DFT results

Within DFT-LDA, P₂Te₅ (space group C2/m, monoclinic) is found to have an E_f of 0.1 eV per atom.
SnGe2SiTe8 (space group P-4) was studied in AM05 (remark: doubtful: it includes the strain energy of another functional's geometry), where its E_f equals 0.0 eV per atom.
Within DFT (PBEsol), NiRh₂Hf (space group P4/mmm, tetragonal) is found to have an E_f of -0.7 eV per atom.
Within DFT (PBEsol), Cu₂ScMg (space group P6₃/mmc, hexagonal) is found to have an E_f of -0.2 eV per atom.
InAlS2 (space group I4/mcm) was studied in SCAN+rVV10 (remark: doubtful: it includes the strain energy of another functional's geometry), where its E_f equals -1.1 eV per atom.
Within MACE-MPA-0 (machine-learned potential), Ni₄Pd₃Cu (space group R-3m, rhombohedral) is found to have an E_f of 0.1 eV per atom.
CdSiPAs (space group I2₁2₁2₁, orthorhombic) was studied in DFT-LDA, where its E_f equals -0.1 eV per atom.
Within DFT-LDA, Y₂CaO₄ (space group Fd-3m, cubic) (remark: doubtful: it includes the strain energy of another functional's geometry) is found to have an E_f of -3.7 eV per atom.
ZrHfBa₂N₄ (space group I-4, tetragonal) was studied in SCAN, where its E_f equals -1.5 eV per atom.
ordered Cd₀.₄Zn₀.₆O (space group I-4m2, tetragonal) was studied in r2SCAN meta-GGA, where its E_f equals -1.4 eV per atom.
Within HSE06 hybrid DFT, CuNb₂ (space group P4/nmm, tetragonal) is found to have an E_f of 0.1 eV per atom.
Within DFT-LDA, HfNb3S6Te2 (space group P3m1) (remark: doubtful: it includes the strain energy of another functional's geometry) is found to have an E_f of -1.1 eV per atom.